Calculated properties

PBEsol run on InGaTe5(100) surface (I-4), 11.9 Å film finished: valence band maximum below the vacuum level = 5.35 eV
HSE06+D3(BJ)-ATM run on orthorhombic lanthanum scandate(001) surface, 11.3 Å film finished: valence band maximum below the vacuum level = 6.43 eV
r2SCAN run on rock-salt cadmium oxide(001) surface, 9.4 Å film finished: valence band maximum below the vacuum level = 5.01 eV
r2SCAN+rVV10 run on MoSSe (P-3m1), ultrathin sheet, 3 layers (remark: doubtful) finished: valence band maximum below the vacuum level = 5.52 eV
r2SCAN+D4 run on Mg3ZnO4 (P3m1), (11-20) surface, 6.6 Å film finished: valence band maximum below the vacuum level = 5.73 eV
rev-vdW-DF2 run on SnGeS2 (P2_1/m), ultrathin sheet, 2 layers finished: valence band maximum below the vacuum level = 4.95 eV
PBE run on MoWSe4, Cr substituting for W in a sheet, 12.5% Cr (remark: doubtful) finished: valence band maximum below the vacuum level = 5.13 eV
HSE06@PBE run on polar orthorhombic zirconia(100) surface, 10.6 Å film finished: valence band maximum below the vacuum level = 8.32 eV